Simulation summary

* cobalt on Mo sites in the tetragonal MoSi₂(110) / Ti-terminated TiN(111) coincidence interface, one solute atom per 0.71 nm², matched at 4:9 surface cells, rotated by 0.1°, TiN strained by 0.9% and 0.6%: r2SCAN (remark: this method missed its lab check; an idealized interface, with no sites tried inside the TiN; the conductor would break within itself first) ΔW_sep per solute atom (Rice-Wang), solute on the TiN fracture surface, negative for embrittlement 2.16 eV, change in interfacial work of separation ΔW_sep per area, solute on the TiN side after fracture 0.49 J/m²
* Cu (fcc) sigma-7 (321)[-111] symmetric tilt grain boundary with Zr solute, one solute atom per 0.96 nm²: RPBE (remark: only its sign in r2SCAN was checked against measurements) Rice-Wang change in cleavage work per impurity atom (negative when embrittling), impurity left in place on cleavage 0.93 eV
* substitutional As on an Si site at the coincidence interface between Pnma NiSi(010) and Ta-terminated WC-type TaN(0001), one solute atom per 1.42 nm², matched at 5:19 surface cells, rotated by 7.4°, TaN strained by 3.5% and -3%: r2SCAN (remark: this method missed its lab check; an idealized interface, with no sites tried inside the TaN; the host has moments that may be an artifact; the conductor would break within itself first) ΔW_sep per solute atom (Rice-Wang), solute on the NiSi fracture surface, negative for embrittlement -1.14 eV, change in interfacial work of separation ΔW_sep per area, solute on the NiSi side after fracture -0.13 J/m²
* Ni at the Mo/TaN coincidence phase boundary, (110) plane of Mo against the Ta-terminated (0001) plane of WC-type TaN, one solute atom per 1.05 nm², matched at 15:14 surface cells, rotated by 0.4°, TaN strained by 1.4% and -0.7%: r2SCAN (remark: this method missed its lab check; an idealized interface, with no sites tried inside the TaN; the host has moments that may be an artifact) Rice-Wang change in work of separation per solute atom, solute on the Mo fracture surface (negative if embrittling) -0.33 eV, ΔW_sep (solute on the Mo fracture surface) -0.05 J/m²
* copper on W sites in the tetragonal WSi₂(110) / N-terminated TiN(111) coincidence interface, one solute atom per 0.71 nm², matched at 4:9 surface cells, rotated by 0.2°, TiN strained by 1.2% and 0.4%: PBEsol (remark: the same calculation in r2SCAN missed its lab check; an idealized interface, with no sites tried inside the TiN; the fracture surfaces are metastable) ΔW_sep per solute atom (Rice-Wang), solute on the TiN fracture surface, negative for embrittlement -1.86 eV
* interfacial S in the Mo(110)/two-layer graphene coincidence supercell, one solute atom per 1.12 nm², matched at 16:22 surface cells, rotated by 6.2°, graphene strained by -0.1% and -2.6%: r2SCAN+rVV10 (remark: the same calculation in r2SCAN missed its lab check; an idealized interface, with no sites tried inside the graphene) strengthening/embrittling energy per solute atom in the Rice-Wang model (solute on the cleaved graphene face, embrittling when negative) 3.76 eV, ΔW_sep/A with the solute on the graphene cleavage surface 0.54 J/m²
* carbon atom occupying an interstitial hole at the Σ3 (111)[1-10] symmetric tilt CSL boundary in CsCl-structure NiAl, one solute atom per 0.57 nm²: RPBE (remark: not checked against measurements; the fracture surfaces are metastable) Rice-Wang change in cleavage work per impurity atom (negative when embrittling), impurity left in place on cleavage -0.18 eV
* Ta at the Rh(111)/β-Si₃N₄(0001) coincidence interface, one solute atom per 1.56 nm², matched at 25:3 surface cells, rotated by 30°, Si3N4 strained by 2% and 2%: RPBE (remark: the same calculation in r2SCAN missed its lab check; an idealized interface, with no sites tried inside the Si3N4; the fracture surfaces are metastable) Rice-Wang change in work of separation per solute atom, solute on the Rh fracture surface (negative if embrittling) 0.13 eV
* tin at the Σ11 (113)[1-10] symmetric tilt boundary of body-centered cubic Mo, one solute atom per 0.99 nm²: PBEsol (remark: only its sign in r2SCAN was checked against measurements) Rice-Wang change in cleavage work per impurity atom (negative when embrittling), impurity left in place on cleavage -1.12 eV
* silver at the coincidence-lattice interface of iridium (111) with the titanium-terminated (111) face of TiN, one solute atom per 1.02 nm², matched at 16:13 surface cells, rotated by 13.9°, TiN strained by 0.8% and 0.8%: PBEsol (remark: the same calculation in r2SCAN missed its lab check; an idealized interface, with no sites tried inside the TiN; the conductor would break within itself first) Rice-Wang change in work of separation per solute atom, solute on the Ir fracture surface (negative if embrittling) -1.03 eV
* W_Cu substitutional defect at the (112) symmetric [1-10]-tilt grain boundary in θ-CuAl₂, one solute atom per 0.83 nm²: PBEsol (remark: not checked against measurements; the fracture surfaces are metastable) Rice-Wang change in cleavage work per impurity atom (negative when embrittling), impurity left in place on cleavage 1.08 eV
* Ir (fcc) sigma-7 (321)[-111] symmetric tilt grain boundary with Ag solute, one solute atom per 0.83 nm²: r2SCAN (remark: only its sign was checked against measurements) Rice-Wang change in cleavage work per impurity atom (negative when embrittling), impurity left in place on cleavage -1.19 eV, ΔW_sep per unit area, no solute redistribution after cleavage -0.23 J/m²
* interfacial Mo in the Ru(0001)/β-Si₃N₄(0001) coincidence-lattice supercell, one solute atom per 1.58 nm², matched at 25:3 surface cells, rotated by 30°, Si3N4 strained by 2.6% and 2.6%: r2SCAN (remark: this method missed its lab check; an idealized interface, with no sites tried inside the Si3N4; the fracture surfaces are metastable; includes a transfer of charge that parted faces wouldn't have) ΔW_sep per solute atom (Rice-Wang), solute on the Si₃N₄ fracture surface, negative for embrittlement 1.70 eV, change in interfacial work of separation ΔW_sep per area, solute on the Si₃N₄ side after fracture 0.17 J/m²
* B interstitial at the coincidence-site interface between NiSi₂(111) (Si-terminated) and TiN(111) (N-terminated), one solute atom per 0.88 nm², matched at 7:12 surface cells, rotated by 10.9°, TiN strained by -2.8% and -2.8%: RPBE (remark: the same calculation in r2SCAN missed its lab check; an idealized interface, with no sites tried inside the TiN; the conductor would break within itself first; the fracture surfaces are metastable) ΔW_sep per solute atom (Rice-Wang), solute on the TiN fracture surface, negative for embrittlement -2.19 eV
* Si on the Al site at the coincidence interface between IrAl(110) and O-terminated α-quartz SiO₂(0001), one solute atom per 1.27 nm², matched at 10:6 surface cells, rotated by 0°, SiO2 strained by 1.4% and -0.6%: r2SCAN (remark: this method missed its lab check; an idealized interface, with no sites tried inside the SiO2; the partner has distorted; the host has moments that may be an artifact; the conductor would break within itself first; the fracture surfaces are metastable; the bare oxygen-rich face may have a lower form) ΔW_sep per solute atom (Rice-Wang), solute on the IrAl fracture surface, negative for embrittlement -0.48 eV, change in interfacial work of separation ΔW_sep per area, solute on the IrAl side after fracture -0.06 J/m²
* interstitial Cu at the Σ3 (111)[1-10] symmetric tilt grain boundary in rock-salt TiN, one solute atom per 0.70 nm²: r2SCAN (remark: not checked against measurements; the fracture surfaces are metastable) Rice-Wang strengthening energy per solute atom (positive = strengthening, negative = embrittling), solute in its most stable site on either fracture surface -7.50 eV, work of separation with solute minus that without, per area (solute at the most stable site of either fracture surface) -1.72 J/m², E_seg^FS (interstitial in bulk TiN → lowest-energy site on either fracture surface, negative = bound) -7.66 eV
* P at the Rh(111)/TiN(001) coincidence interface, one solute atom per 1.00 nm², matched at 16:11 surface cells, rotated by 4.3°, TiN strained by 2.4% and -0.8%: PBEsol (remark: the same calculation in r2SCAN missed its lab check; an idealized interface, with no sites tried inside the TiN) ΔW_sep per solute atom (Rice-Wang), solute on the TiN fracture surface, negative for embrittlement 1.72 eV
* Mn replacing Si at the Σ3 (112)[1-10] symmetrical tilt grain boundary in C1 CoSi₂, one solute atom per 1.04 nm²: PBEsol (remark: not checked against measurements; the fracture surfaces are metastable) Rice-Wang strengthening energy per solute atom (positive = strengthening, negative = embrittling), solute in its most stable site on either fracture surface -0.90 eV
* Ta at the coincidence interface of Ir(111) with Si-terminated 3C-SiC(111), one solute atom per 0.77 nm², matched at 4:3 surface cells, rotated by 30°, SiC strained by 1.9% and 1.9%: RPBE (remark: the same calculation in r2SCAN missed its lab check; an idealized interface, with no sites tried inside the SiC; the conductor would break within itself first) Rice-Wang change in work of separation per solute atom, solute on the Ir fracture surface (negative if embrittling) -0.26 eV
* nickel at the coincidence-lattice interface between the (110) face of Mo and the (0001) face of Ti, one solute atom per 1.05 nm², matched at 15:14 surface cells, rotated by 0.4°, Ti strained by 1.4% and -0.6%: RPBE (remark: the same calculation in r2SCAN missed its lab check; an idealized interface, with no sites tried inside the Ti; the partner has distorted; may depend strongly on the coverage; the host has moments that may be an artifact) Rice-Wang change in work of separation per solute atom, solute on the Mo fracture surface (negative if embrittling) 0.90 eV
* interstitial H at the coincidence interface of Al-terminated θ-CuAl2(001) with Ti(0001), one solute atom per 1.08 nm², matched at 3:15 surface cells, rotated by 15°, Ti strained by 0.1% and -3.6%: PBEsol (remark: the same calculation in r2SCAN missed its lab check; an idealized interface, with no sites tried inside the Ti; the partner has distorted; the interface was relaxed in a higher electronic state; the conductor would break within itself first; the fracture surfaces are metastable) Rice-Wang change in work of separation per solute atom, solute on the Ti fracture surface (negative if embrittling) -0.22 eV
* Cu segregated to the coincidence interface between Rh(111) and N-terminated wurtzite AlN(000-1), one solute atom per 0.75 nm², matched at 4:3 surface cells, rotated by 30°, AlN strained by -0.1% and -0.1%: r2SCAN (remark: this method missed its lab check; an idealized interface, with no sites tried inside the AlN) Rice-Wang change in work of separation per solute atom, solute on the Rh fracture surface (negative if embrittling) 0.15 eV, ΔW_sep (solute on the Rh fracture surface) 0.03 J/m²
* Ti substituting for Si at the Σ11 (113)[1-10] symmetric tilt grain boundary in fluorite NiSi2, one solute atom per 0.72 nm²: PBEsol (remark: not checked against measurements; the cut leaves faces that lie above the crystal's plain ones) Rice-Wang change in cleavage work per impurity atom (negative when embrittling), impurity left in place on cleavage 2.03 eV
* Ru substituting for Ni at the coincidence interface of NiAl(110) with Ru(0001), one solute atom per 0.93 nm², matched at 8:15 surface cells, rotated by 30°, Ru strained by -0.2% and -2.2%: RPBE (remark: the same calculation in r2SCAN missed its lab check; an idealized interface, with no sites tried inside the Ru; the conductor would break within itself first) ΔW_sep per solute atom (Rice-Wang), solute on the NiAl fracture surface, negative for embrittlement 0.17 eV
* silicon on Ir sites in the IrAl(110) / Ta-terminated WC-type TaN(0001) coincidence interface, one solute atom per 1.14 nm², matched at 9:16 surface cells, rotated by 5.9°, TaN strained by -0.4% and -4.2%: r2SCAN (remark: this method missed its lab check; an idealized interface, with no sites tried inside the TaN; the host has moments that may be an artifact; the conductor would break within itself first) ΔW_sep per solute atom (Rice-Wang), solute on the IrAl fracture surface, negative for embrittlement -0.61 eV, change in interfacial work of separation ΔW_sep per area, solute on the IrAl side after fracture -0.09 J/m²
* Sn at the Σ7 (321)[-111] symmetric tilt grain boundary in fcc Rh, one solute atom per 0.81 nm²: PBEsol (remark: only its sign in r2SCAN was checked against measurements) Rice-Wang change in cleavage work per impurity atom (negative when embrittling), impurity left in place on cleavage -1.34 eV
* Si in place of Hf at the (110) twin boundary in m-HfO₂, charge 0, one solute atom per 1.15 nm²: DD-PBE0 (remark: not checked against measurements; the cut leaves faces that lie above the crystal's plain ones) Rice-Wang strengthening energy per solute atom (positive = strengthening, negative = embrittling), solute in its most stable site on either fracture surface -0.97 eV
* Mn replacing Ni at the coincidence-site interface joining the (110) face of NiAl to the (110) face of body-centred cubic Ta, one solute atom per 0.70 nm², matched at 2:3 surface cells, rotated by 0°, Ta strained by 0.1% and 0.1%: r2SCAN (remark: this method missed its lab check; an idealized interface, with no sites tried inside the Ta; the conductor would break within itself first) ΔW_sep per solute atom (Rice-Wang), solute on the NiAl fracture surface, negative for embrittlement -0.16 eV, change in interfacial work of separation ΔW_sep per area, solute on the NiAl side after fracture -0.04 J/m²
* Mn at the Cu(111)/Ta-terminated rock-salt TaN(111) coincidence interface, one solute atom per 0.72 nm², matched at 13:9 surface cells, rotated by 13.9°, TaN strained by -2.3% and -2.3%: RPBE (remark: the same calculation in r2SCAN missed its lab check; an idealized interface, with no sites tried inside the TaN; the partner has distorted; the conductor would break within itself first) ΔW_sep per solute atom (Rice-Wang), solute on the TaN fracture surface, negative for embrittlement 0.20 eV
* P segregant at the O-terminated Rh(111)/SiO₂(0001) coincidence interface (SiO₂ as α-quartz), one solute atom per 0.81 nm², matched at 13:4 surface cells, rotated by 13.9°, SiO2 strained by -1.5% and -1.5%: PBEsol (remark: the same calculation in r2SCAN missed its lab check; an idealized interface, with no sites tried inside the SiO2; a lower, rearranged form isn't counted; may depend strongly on the coverage; the fracture surfaces are metastable; the bare oxygen-rich face may have a lower form) Rice-Wang change in work of separation per solute atom, solute on the Rh fracture surface (negative if embrittling) -0.95 eV
* Co substituting for Si at the coincidence interface of C54 TiSi2(001) with Si-terminated 3C-SiC(111), one solute atom per 0.59 nm², matched at 3:7 surface cells, rotated by 10.7°, SiC strained by 1.6% and 1%, with a the shortest axis and c the longest: PBEsol (remark: the same calculation in r2SCAN missed its lab check; an idealized interface, with no sites tried inside the SiC; includes a transfer of charge that parted faces wouldn't have) ΔW_sep per solute atom (Rice-Wang), solute on the SiC fracture surface, negative for embrittlement 2.36 eV
* Ar at the Mo(001)/TiN(001) coincidence interface, one solute atom per 0.79 nm², matched at 8:9 surface cells, rotated by 45°, TiN strained by -0.7% and -0.7%: RPBE (remark: the same calculation in r2SCAN missed its lab check; an idealized interface, with no sites tried inside the TiN; a lower, rearranged form isn't counted) Rice-Wang change in work of separation per solute atom, solute on the Mo fracture surface (negative if embrittling) -4.87 eV